Ru(0001), with a quarter layer of O in hcp hollows (2×2), C atom (bonded to 2 H, C and I) of intact adsorbed EtI, coverage 0.99 per nm²; RPBE ΔSCF on r²SCAN+rVV10 geometries (remark: its lab check passed, but had no case like this); C 1s core-electron binding energy (CEBE) from EF on a scale anchored to one measured line 284.46 eV
α-cristobalite SiO2(101) with 4.9 single silanols per nm², C atom (in a molecule with no bond to the surface; bonded to H and 2 C; one of 2 alike) of intact adsorbed pyrrole, coverage 0.61 per nm²; r²SCAN ΔSCF on r²SCAN+rVV10 geometries (remark: its lab check passed, but had no case like this); carbon 1s ionisation energy referred to the adsorbate-free surface's vacuum level after calibration against a single measured line 289.89 eV
bare non-crystalline InGaZnO4, C atom (in C2H5O; bonded to 2 H, O and C) of reacted Si(OEt)4 (split into C6H15O3Si (on O and Zn) and C2H5O (on Zn)), 0.86 nm⁻² coverage; PBEsol ΔSCF on r²SCAN+rVV10 geometries (remark: its lab check passed, but had no case like this; one small patch, and a learned potential made the glass; other products may be lower); carbon 1s ionisation energy referred to the adsorbate-free surface's vacuum level after calibration against a single measured line 291.78 eV
hydroxylated monoclinic HfO2(-111) surface (2.3 terminal OH/nm², 2.3 bridging OH/nm²), C atom (in C3H8HfN; bonded to 3 H and N) of the adsorbed product of the step O-H* + (O)2Hf(NEtMe)2* → (O)3Hf(NEtMe)* + HNEtMe (earlier: Hf(NEtMe)4 binds at O-H and loses NEtMe as HNEtMe, then the grafted group loses NEtMe as HNEtMe to another O-H), 0.76 nm⁻² coverage; r²SCAN ΔSCF on r²SCAN+rVV10 geometries (remark: its lab check passed, but had no case like this; the product may have lower forms); carbon 1s ionisation energy referred to the adsorbate-free surface's vacuum level after calibration against a single measured line 290.78 eV
hydroxylated α-Al2O3(0001) surface with 15.3 bridging OH groups per nm², C atom (bonded to 3 H and In; one of 3 alike) of intact adsorbed InMe3, 0.73 nm⁻² coverage; r²SCAN ΔSCF on r²SCAN+rVV10 geometries (remark: its lab check passed, but had no case like this); carbon 1s ionisation energy referred to the adsorbate-free surface's vacuum level after calibration against a single measured line 287.93 eV
Si(100)-(2×1):H with H–Si–Si–H dimers, C atom (in C11H21O2; bonded to 3 H and C; one of 6 alike) of reacted 2,2,6,6-tetramethyl-3,5-heptanedione (enol) (turned into C11H21O2 (with H from the slab, on Si)), 0.42 nm⁻² coverage; r²SCAN ΔSCF on r²SCAN+rVV10 geometries (remark: its lab check passed, but had no case like this; other products may be lower); carbon 1s ionisation energy referred to the adsorbate-free surface's vacuum level after calibration against a single measured line 289.42 eV
β-Si3N4(0001) termination carrying 6.0 NH2 + 6.0 NH per nm², C atom (in C5MoO5; bonded to O and Mo; C-O 1.15 Å, C-Mo 2.04 Å; one of 4 alike) of the adsorbed product of the step Mo(CO)6 → Mo(CO)5* + CO, 0.67 nm⁻² coverage; PBEsol ΔSCF on r²SCAN+rVV10 geometries (remark: its lab check passed, but had no case like this; the product may have lower forms); carbon 1s ionisation energy referred to the adsorbate-free surface's vacuum level after calibration against a single measured line 290.83 eV
TiN(100) (clean surface), C atom (in C2F3O2; bonded to 3 F and C) of reacted CF3COOH (split into C2F3O2 (on Ti) and H (on N)), 0.86 nm⁻² coverage; RPBE ΔSCF on r²SCAN+rVV10 geometries (remark: its lab check passed, but had no case like this; other products may be lower; a charge-transfer final state, so the main line may lie higher); C 1s core-electron binding energy (CEBE) from EF on a scale anchored to one measured line 292.19 eV